r2SCAN gives FeNi<sub>2</sub>RhN [P4/mmm, tetragonal] an unscreened intraband plasma energy of 4.47 eV, a lowest bare plasma energy over all polarisations of 4.32 eV, a plasmonic quality factor −ε<sub>1</sub>/ε<sub>2</sub> at 633 nm of 0.10, an α<sub>s</sub> (opaque sample) of 42 %, a T<sub>vis</sub> of a 10 nm film of 27 % and a spectral extent of optical hyperbolicity of 0.00 eV.
r2SCAN predicts that FeNiAl2 [Fm-3m] has an unscreened intraband plasma energy of 2.92 eV, a lowest plasmon energy of 19.50 eV, a plasmonic quality factor −ε<sub>1</sub>/ε<sub>2</sub> at 633 nm of 0.41, an α<sub>s</sub> (opaque sample) of 44 %, a T<sub>vis</sub> of a 10 nm film of 31 % and an interband ε<sub>2</sub> averaged over 800–2500 nm of 36.
r2SCAN gives HfNb<sub>6</sub>Sn<sub>6</sub> [P6/mmm, hexagonal] an unscreened intraband plasma energy of 2.85 eV, a lowest bare plasma energy over all polarisations of 2.72 eV, a lowest plasmon energy of 17.50 eV, an α<sub>s</sub> (opaque sample) of 44 %, a T<sub>vis</sub> of a 10 nm film of 24 % and a spectral extent of optical hyperbolicity of 0.00 eV.
r2SCAN gives ScZr2Pd [I4/mmm] an unscreened intraband plasma energy of 3.56 eV, a lowest bare plasma energy over all polarisations of 2.79 eV, a lowest plasmon energy of 14.29 eV, a plasmonic quality factor −ε<sub>1</sub>/ε<sub>2</sub> at 633 nm of 0.45, an α<sub>s</sub> (opaque sample) of 37 % and a T<sub>vis</sub> of a 10 nm film of 25 %.
r2SCAN gives Zr5Au3B [P63/mcm] an unscreened intraband plasma energy of 2.12 eV, a lowest bare plasma energy over all polarisations of 1.31 eV, a lowest plasmon energy of 14.90 eV, a plasmonic quality factor −ε<sub>1</sub>/ε<sub>2</sub> at 633 nm of 0.29, an α<sub>s</sub> (opaque sample) of 42 % and a T<sub>vis</sub> of a 10 nm film of 24 %.
r2SCAN predicts that BaIn4 [C2/m] has an unscreened intraband plasma energy of 3.64 eV, a lowest bare plasma energy over all polarisations of 2.66 eV, a lowest plasmon energy of 10.66 eV, a plasmonic quality factor −ε<sub>1</sub>/ε<sub>2</sub> at 633 nm of 0.14, an α<sub>s</sub> (opaque sample) of 35 % and a T<sub>vis</sub> of a 10 nm film of 17 %.
r2SCAN predicts that SrRuAl<sub>11</sub> [C2/m, monoclinic] has an unscreened intraband plasma energy of 5.06 eV, a lowest bare plasma energy over all polarisations of 3.92 eV, a lowest plasmon energy of 15.50 eV, a plasmonic quality factor −ε<sub>1</sub>/ε<sub>2</sub> at 633 nm of 0.41, an α<sub>s</sub> (opaque sample) of 28 % and a T<sub>vis</sub> of a 10 nm film of 13 %.
r2SCAN predicts that Ti<sub>3</sub>Rh<sub>4</sub>In [R-3m, rhombohedral] has an unscreened intraband plasma energy of 3.25 eV, a lowest bare plasma energy over all polarisations of 3.01 eV, a lowest plasmon energy of 12.20 eV, an α<sub>s</sub> (opaque sample) of 47 %, a T<sub>vis</sub> of a 10 nm film of 25 % and a spectral extent of optical hyperbolicity of 0.00 eV.